First-principles data

formula, system, functional, remark, E_elec(products) − E_elec(reactants) [eV], Gibbs free energy of reaction at 200 °C and 1 bar partial pressure of each gas [eV], Gibbs free energy of reaction at 300 °C and 1 bar partial pressure of each gas [eV], Gibbs free energy of reaction at 400 °C and 1 bar partial pressure of each gas [eV]
reaction Cu(hfac)2(g) + 2 Al(CH3)3(g) → Cu(s) + 2 Al(hfac)(CH3)2(g) + 2 CH3(g), hfac: hexafluoroacetylacetonate, RPBE//rev-vdW-DF2, "this method missed its lab check, putting depositions too far uphill", -1.02, -1.70, -1.82, -1.94
reaction Mo(CH2CHCH2)Cp(CO)2(g) + 1/5 NH3(g) → Mo(s) + 13/5 CH2CCH2(g) + 1/5 HCN(g) + 2 CO(g), -, RPBE//rev-vdW-DF2, "this method missed its lab check, putting depositions too far uphill", 4.95, 1.70, 1.10, 0.50
"deposition of W(s) from WBr5(g) and 5/2 HCOOH(g), releasing 5/2 CO2(g) and 5 HBr(g)", -, rev-vdW-DF2, "this method missed its lab check, putting depositions too far uphill", 0.95, -1.95, -2.44, -2.93
reaction Pt(CH3)3Cp(g) + 8 N2H4(g) → Pt(s) + 8 HCN(g) + 7 H2(g) + 8 NH3(g), -, RPBE//rev-vdW-DF2, "this method missed its lab check, putting depositions too far uphill", -0.58, -12.22, -14.17, -16.15